rVV10 gives monoclinic BiIn₂LaTe₆ (Cm) an energy of formation of -0.50 eV per atom.

PBEsol gives cubic AlO₆RuSr₂ (Fm3̄m) (remark: not the ground state) an energy of formation of -2.42 eV per atom.